Computed values

We ran r2SCAN-L on the (100) facet of Ga5P2Sb3 [Imm2, no. 44] (8.3 Å thick film) (remark: doubtful: it includes the strain energy of another functional's geometry) and found that its surface formation energy is 0.56 J m⁻². When a neutral vacancy on the copper sublattice (V_Cu) (next to 3 Al and 9 Cu) in Ag-Cu-Al compound Ag3Cu2Al3 [P3m1, no. 156] (vs. pure elements, 32 atoms/cell) is calculated with r2SCAN, the ΔE_f is 0.83 eV.